According to r²SCAN ΔSCF on r²SCAN+rVV10 geometries, a C atom (bonded to H and 2 C; one of 5 alike) of intact adsorbed benzaldehyde on dehydrated a-SiO$_2$ (strained, exposed Si sites, 1.4 free OH nm⁻²) (coverage 0.69 × 10¹⁴ cm⁻²) (remark: not checked against measurements; one small patch, and a learned potential made the glass; the surface is metastable, as it has a lower form; at best metastable, as a reacted form is lower; less sure, as electrons probably drifted into a level that the hole pulls down) has a core-level C 1s binding-energy shift (relative to C bonded to H and 2 C in gaseous benzaldehyde, 1.39 and 1.39 Å from its heavy neighbours) of 0.47 eV and a final-state (screening) part of the C 1s shift (relative to C bonded to H and 2 C in gaseous benzaldehyde, 1.39 and 1.39 Å from its heavy neighbours) of -0.80 eV.
According to HSE06 ΔSCF on r²SCAN+rVV10 geometries, a C atom (bonded to 2 H and 2 C; one of 2 alike) of intact adsorbed Ru(EtCp)2 on clean monoclinic HfO$_2$($\bar{1}$11) surface (coverage 0.76 × 10¹⁴ cm⁻²) (remark: not checked against measurements) has a core-level C 1s binding-energy shift (relative to C bonded to 2 H and 2 C in gaseous Ru(EtCp)2) of -0.02 eV.
According to PBEsol ΔSCF on r²SCAN+rVV10 geometries, a C atom (bonded to 2 H and C, and to 2 Ru of the surface; one of 2 alike) of intact adsorbed C2H4 on adsorbate-free Ru (0001) facet (coverage 0.99 × 10¹⁴ cm⁻²) (remark: not checked against measurements) has a C 1s binding energy shift with respect to C bound to 2 H and another C in gaseous C$_2$H$_4$ (adsorbate-free surface's work function added) of -1.35 eV.
At the r²SCAN ΔSCF on r²SCAN+rVV10 geometries level, a C atom (bonded to 3 H and C) of intact adsorbed EtOH on clean (010) face of orthorhombic NiSi (Pnma, shortest axis b) (coverage 0.89 × 10¹⁴ cm⁻²) (remark: not checked against measurements; the thin slab distorts; the surface is metastable, as it has a lower form; the hole is probably overscreened in this small cell) shows a core-level C 1s binding-energy shift (relative to C bonded to 3 H and C in gaseous EtOH, after adding the adsorbate-free surface's work function) of -0.39 eV and a final-state (screening) part of the C 1s shift (relative to C bonded to 3 H and C in gaseous EtOH, after adding the adsorbate-free surface's work function) of -1.86 eV.
At the PBEsol ΔSCF on r²SCAN+rVV10 geometries level, a C atom (in C5H3F6O2; bonded to H, O and 2 C) of reacted hexafluoroacetylacetone (enol) (turned into C5H3F6O2 (with H from the slab, on Si)) on Si(100)-(2×1), with one H on each dimer atom (coverage 0.85 per nm²) (remark: not checked against measurements; other products may be lower) shows a C 1s BE shift from the C site in an isolated Hhfac molecule coordinated to O and 2 C (adjacent non-hydrogen atoms at 1.23, 1.43 and 1.54 Å) of -2.47 eV.
At the RPBE ΔSCF on r²SCAN+rVV10 geometries level, a C atom (bonded to 3 C and N; C-C 1.52 to 1.53 Å, C-N 1.55 Å) of intact adsorbed SiH2(NHtBu)2 on uncovered (111) face of CoSi$_2$ with a terminal silicon–cobalt–silicon trilayer (coverage 0.91 × 10¹⁴ cm⁻²) (remark: not checked against measurements; at best metastable, as a reacted form is lower) shows a core-level C 1s binding-energy shift (relative to C bonded to N and 3 C in gaseous SiH2(NHtBu)2, after adding the adsorbate-free surface's work function) of 0.02 eV.
According to RPBE ΔSCF on r²SCAN+rVV10 geometries, a C atom (in C14H17Ru; bonded to 2 H and 2 C; one of 2 alike) of the adsorbed product of the step Ru(EtCp)2 → C14H17Ru* + H* (Ru(EtCp)2 dissociates at a C-H bond of an ethyl's CH3) on adsorbate-free Ir (111) facet (coverage 0.98 × 10¹⁴ cm⁻²) (remark: not checked against measurements; the product may have lower forms) has a core-level C 1s binding-energy shift (relative to C bonded to 2 H and 2 C in gaseous Ru(EtCp)2, after adding the adsorbate-free surface's work function) of -0.54 eV.
At the r²SCAN ΔSCF on r²SCAN+rVV10 geometries level, a C atom (in C6H18N3Ti; bonded to 3 H and N; one of 6 alike) of the adsorbed product of the step Ti(NMe2)4 → Ti(NMe2)3* + NMe2* on adsorbate-free Cu (111) facet (coverage 1.14 × 10¹⁴ cm⁻²) (remark: not checked against measurements; the product may have lower forms) shows a C 1s BE shift vs. C bonded to 3 H and N in Ti(NMe2)4(g) (adsorbate-free surface WF added) of -0.49 eV, an initial-state part of the C 1s shift (relative to C bonded to 3 H and N in gaseous Ti(NMe2)4, after adding the adsorbate-free surface's work function) of 1.51 eV and a final-state (screening) part of the C 1s shift (relative to C bonded to 3 H and N in gaseous Ti(NMe2)4, after adding the adsorbate-free surface's work function) of -2.00 eV.
According to r²SCAN ΔSCF, the $\mathrm{H_{i}}$-$\mathrm{N_{C}}$ complex in diamond (carbon) (charge 0, atom: C with 1 H at 1.04 Å and 3 C at 1.49 Å, 1.0 Å from the defect) (remark: such values missed their lab check; it made C-H's shift too negative) has a C 1s XPS chemical shift relative to the defect-free host of -2.25 eV.
At the r²SCAN ΔSCF on r²SCAN+rVV10 geometries level, a C atom (bonded to O and Mo, and to 3 Mo of the surface; C-O 1.25 Å, C-Mo 2.26 Å, C-surface Mo 2.07 to 2.62 Å) of intact adsorbed Mo(CO)6 on bare Mo(110) (coverage 0.89 per nm²) (remark: not checked against measurements; partly dissociated, with a bond stretched by over 18%) shows a C 1s core-level shift (work function of the adsorbate-free surface added) with respect to C bound to O and Mo in gaseous molybdenum hexacarbonyl of -3.85 eV, an initial-state part of the C 1s shift (relative to C bonded to O and Mo in gaseous hexacarbonylmolybdenum, after adding the adsorbate-free surface's work function) of -0.42 eV and a final-state (screening) part of the C 1s shift (relative to C bonded to O and Mo in gaseous hexacarbonylmolybdenum, after adding the adsorbate-free surface's work function) of -3.43 eV.
According to HSE06 ΔSCF on r²SCAN geometries, C on Al's site next to C on Al's site in alpha-Al2O3 in R-3c (charge -2, atom: C with 1 C at 1.31 Å and 2 O at 1.32 to 1.42 Å, part of the defect) (remark: such values missed their lab check) has a C 1s BE shift referenced to the carbon-on-aluminum defect with charge +1 of -6.01 eV.
According to r²SCAN ΔSCF, the $\mathrm{C_{i}}$-$\mathrm{P_{C}}$ complex in 4H-silicon carbide in #186 (4H polytype, charge -1, on the C site with 4 Si at 1.88 to 1.90 Å, atom: C with 1 C at 1.47 Å and 3 Si at 1.70 to 1.93 Å, part of the defect) (remark: such values missed their lab check) has a C 1s BE shift referenced to the mean over C sites in the pristine host of -2.30 eV, a C 1s initial-state CLS vs. site-averaged C in the defect-free host of -1.99 eV and a core-hole screening component of the C 1s XPS chemical shift with respect to the mean over carbon sites in the defect-free crystal of -0.31 eV.